Ca₂SiO₄ in P2₁/m by WC (remark: doubtful: it includes the strain energy of another functional's geometry) → energy of formation -3.07 eV per atom [experiment: Ca2SiO4 (β, P21/c): formation enthalpy = -551.5 kcal/mol, or -3.416 eV/atom (298 K)]
PdCo₄ in Immm by PBEsol → energy of formation 0.06 eV per atom
InRh₂Ta in Fm3̄m by OFR2 → energy of formation -0.41 eV per atom
Nb2RuCu in Fm-3m by HSE06 → energy of formation 0.01 eV per atom
Ni₂Co₂Fe₃Mn in C222 by r2SCAN (remark: doubtful: it relaxed to a cell whose proportions differ from the given one's by over 8%) → energy of formation -0.05 eV per atom
Ca₂Ba₂As₂O in I4/mmm by PBEsol → energy of formation -1.76 eV per atom
Co₆ZrHfSc₄ in I4/mmm by r2SCAN+rVV10 → energy of formation -0.37 eV per atom
InPdY in P6̄2m by LDA → energy of formation -0.90 eV per atom